Simulation summary

Calculations on an ordered alloy with Be substituting for 1 of 8 Al atoms in AlN (space group P6$_{3}$mc, hexagonal) (WZ structure, P3m1 Al$_{7}$BeN$_{8}$ cell, charge state q = 0) with r²SCAN yield an average lattice parameter a referred to the host unit cell of 3.089 Å, an average c-axis length normalized to the host unit cell of 4.900 Å and a ΔV per Be atom vs. the undoped host of -4.2 Å3.

With GGA-PBEsol, we obtain for an ordered alloy with As on 1 of 32 Si sites in Si (space group Fd-3m) (neutral Si31As cell of symmetry I-43m) an average lattice parameter a referred to the host unit cell of 5.435 Å.